With r²SCAN ΔSCF on r²SCAN+rVV10 geometries, we obtain for an N atom (in H3N2; bonded to H and N, and to 2 Ag of the surface) of the adsorbed product of the step N2H4 → NHNH2* + H* (N2H4 dissociates at a bond to H) on bare Ag(111) (coverage 0.87 per nm²) (remark: the product may have lower forms) a N 1s binding energy (referenced to the Fermi level, calibrated to one measured line) of 397.92 eV. Calculations on a substitutional fluorine impurity at the oxygen site next to a substitutional phosphorus impurity at the silicon site in zirconium(IV) silicate (ZrSiO4) [I4_1/amd] (charge -1, spin 1/2, about C1 symmetry, nucleus: Si with 4 O at 1.60 to 1.63 Å, 3.65 Å from the atom with the most spin) with HSE06 (remark: this charge is never the stable one) yield a site spin magnetisation (Voronoi-cell integration) of 0.004 electrons, a PAW-sphere s spin population of the atom of 0.001 electrons, a local p-channel spin population (PAW-sphere projection) of 0.001 electrons and a d-projected spin magnetization within the atom's PAW sphere of 0.002 electrons. Calculations on the sublimation Al2(CH2SiMe3)4(OiPr)2(s) → Al2(CH2SiMe3)4(OiPr)2(g) (CH2SiMe3 has SMILES C[Si](C)(C)[CH2-]) (molecular solid, space group: P-1, formula units per primitive cell: 2, packing: hypothetical, from the In analog) with rev-vdW-DF2 (remark: this method missed its lab check on differences between like compounds; this functional's sublimation energies depend on the pseudopotentials) yield a static sublimation energy without vibrational contributions of 158.7 kJ mol⁻¹, a subl. enthalpy (298 K, ΔE_static − 2RT approximation) of 153.8 kJ mol⁻¹, a rigid-molecule static sublimation energy (in-crystal molecular geometry) of 169.0 kJ mol⁻¹ and a molecular relaxation energy (gas-phase minimum minus isolated molecule at its crystal geometry) of -10.3 kJ mol⁻¹. Calculations on the reaction Ru(chd)(CO)3* → Ru(CO)3* + chd* on Ru(10-15) precovered with 5.9 O per nm² (1.69 nm² cell, chd: 1,3-cyclohexadiene) with harmonic transition-state theory on rev-vdW-DF2 (remark: this method missed its lab check on clean surfaces' barriers; the barrier may be far too high, as the path may not begin at the reactant's lowest pose; the layer rearranges into a higher form than its reference, and a lower one may exist; the search may have missed a lower arrangement of the layer; DFT didn't follow the whole path; may be too fast, as any rise to the separated fragments isn't counted) yield a log10 γ (reaction probability per gas-phase collision with the surface, no blocking by the layer, 300 °C) of 0.0. With r2SCAN, we obtain for sodium diffusion via vacancies in rhodium aluminide (RhAl) [Pm-3m] (Al sublattice, paired with V_Al, rich limits at the elemental references or the onset of spontaneous vacancy formation, other compounds not considered) (remark: this method missed its lab check; an upper bound; diffusion in real samples may be far faster) an activation energy for diffusion including vacancy formation in the rhodium-rich limit of 2.34 eV and an activation energy for diffusion including vacancy formation in the aluminum-rich limit of 4.12 eV. Calculations on Ta(NtBu)(NEt2)3 adsorbed on a free monolayer of h-BN (non-dissociative adsorption, θ = 0.74 nm⁻²) with RPBE-D3//r²SCAN+rVV10 (remark: not checked against measurements) yield an energy of adsorption, negative when adsorption is favorable of -0.95 eV. With r2SCAN, we obtain for P at the Ir(111)/α-Al2O3(0001) coincidence interface with Al-terminated α-Al2O3 (substitutional at the most loosely packed Ir site, 0.77 nm² per solute, 3:1 supercell matching, rotation 30°, in-plane strain in Al2O3 of -1.1% and -1.1%) (remark: not checked against measurements; an idealized interface, with no sites tried inside the Al2O3; the cell's two interfaces act on each other across the thin layer) a segregation energy relative to a substitutional site in bulk Ir (negative = favorable segregation) of -1.27 eV. With ωB97M-V/SMD//B3LYP-D4 with no outer waters, we obtain for [Cu(C6H8N3O2)(H2O)](aq) (distorted trigonal planar, singlet, ligand bound by 1 amine N and 1 ring N, protonated at ring N; ligand, in any protonation state: L-histidinate) a Cu charge in Knizia's intrinsic atomic orbital scheme of 0.72 e, an intrinsic atomic orbital charge on the L-histidinate ligand of -0.81 e, an intrinsic atomic orbital (IAO) charge of the aqua ligand of 0.08 e and a net atomic charge of the most positive H from IAO population analysis of 0.436 e. With harmonic transition-state theory on rev-vdW-DF2, we obtain for CH3CH2CCHCCHCH(ads) → CH3CHCCHCCHCH(ads) + H(ads) on CoSi2(110) with mixed Co/Si termination (remark: this method missed its lab check on barriers) a log10 kf(200 °C) in s⁻¹ of 8.9, a log10 kf(300 °C) in s⁻¹ of 9.5, a log10 kf(400 °C) in s⁻¹ of 10.0 and a log10 of the site-normalized backward rate constant in s⁻¹ at unit coverages, 300 °C of 9.5. With r2SCAN, we obtain for brittle cleavage parallel to the (110) crystallographic plane of rhodium monosilicide (RhSi) [P2_13] (B20 prototype, cleavage between layers separated by 0.44 Å, symmetric Si termination) a cleavage stress σ at an opening of 0.15 Å (unrelaxed) of 17.4 GPa, a cleavage stress σ at an opening of 0.3 Å (unrelaxed) of 26.5 GPa, a cleavage stress σ at an opening of 0.45 Å (unrelaxed) of 29.8 GPa, a cleavage stress σ at an opening of 0.5 Å (unrelaxed) of 30.0 GPa, a cleavage stress σ at an opening of 0.6 Å (unrelaxed) of 29.4 GPa and a cleavage stress σ at an opening of 0.8 Å (unrelaxed) of 25.8 GPa. With DD-r²SCAN + one-dimensional multiphonon theory with HSE06 coupling, we obtain for F on O's site next to interstitial H in alpha-Al2O3 [R-3c] (net spin 1 μB at charge +1 and 0 μB at charge 0) (remark: one charge is never the lowest (negative U); one vibration describes it poorly; such values missed their lab check badly, and real capture can be far faster) a σp(T = 300 K) for direct multiphonon capture of a hole at a defect of charge 0 of 2.4e-21 cm². Calculations on an O atom (bonded to 2 Si at 1.65 to 1.66 Å with an angle of 160°; 2.7 Å from the defect's centre; 2.4 Å into the amorphous SiO2 from the Si0.75Ge0.25/SiO2 interface at the channel's upper face) at a Si dangling bond (backed by one Ge, one O and one Si) with added OH (charge 0; 0.2 Å into the amorphous SiO2 from the Si0.75Ge0.25/SiO2 interface at the channel's upper face) in a stack of HfO2/SiO2 on Si0.75Ge0.25(001) pseudomorphically strained to Si with PBEsol ΔSCF on HSE06 geometries (remark: atoms' shifts narrowly missed their lab check; one small model of the interface; the alloy is an ordered stand-in) yield an O 1s CLS vs. the same atom with the defect absent of 0.20 eV, an O 1s ΔBE, initial-state part (with defect minus without, same atom) of 0.26 eV and a final-state contribution to the O 1s core-level shift relative to the same atom without the defect of -0.06 eV. Calculations on a substitutional scandium impurity at the silicon site in 4H-carborundum (4H polytype, charge 0, spin 1/2, on the quasi-cubic site of Si, about Cs symmetry, nucleus: Si with 4 C at 1.86 to 1.89 Å, 4.5 Å from the atom with the most spin, mean of 2 alike) with r²SCAN on HSE06 geometries yield a site spin magnetisation (Voronoi-cell integration) of 0.009 electrons. Calculations on a substitutional germanium impurity at the yttrium site next to interstitial hydrogen in C-type yttrium sesquioxide (charge 0, C1 symmetry, local vibrational mode: the highest of 3, mainly a stretch of O-H) with r2SCAN (remark: rough, as the stretch pulls hard on its neighbours) yield a harmonic vibrational wavenumber of 2945 cm⁻¹, a harmonic frequency with the defect's H replaced by D of 2144 cm⁻¹ and a harmonic frequency ω with an O atom 1.00 Å away from the defect's H labeled as ¹⁸O instead of ¹⁶O of 2936 cm⁻¹. With HSE06, we obtain for Si on Hf's site next to a vacancy of O in HfZrO4 [Pc] (on the O site with 2 Hf + 1 Zr neighbours at a mean 2.11 Å, net spin 0 μB at charge 0 and 1 μB at charge -1, in a metastable form at charge 0) (remark: one vibration describes it poorly; such barriers missed their lab check, and real ones can be far lower) a classical electron capture barrier at charge 0 from the configuration coordinate diagram of 0.00 eV and an electron capture barrier from Marcus theory (initial charge state 0) of 0.00 eV. With PBEsol ΔSCF on HSE06 geometries, we obtain for an Al atom (bonded to 5 O at 1.85 to 1.91 Å; 2.4 Å from the defect's centre; 0.7 Å into the amorphous Al2O3 from the interface) at an O vacancy (charge +2; 0.4 Å into the amorphous Al2O3 from the interface) in a stack of a-Al2O3 on a-In3GaZn2O8 (remark: atoms' shifts narrowly missed their lab check; one small model of the interface; includes a wider rearrangement of the stack; the frozen core made Al's shifts 12% off in test molecules) an Al 2p XPS peak shift toward higher binding energy from the average position inside the amorphous Al2O3 before the defect is introduced of 0.82 eV, an Al 2p core-level shift in the initial-state approximation, relative to the average for atoms inside the amorphous Al2O3 in the absence of the defect of 1.05 eV and an Al 2p CLS, screening part (ref. mean line inside defect-free a-Al2O3) of -0.23 eV.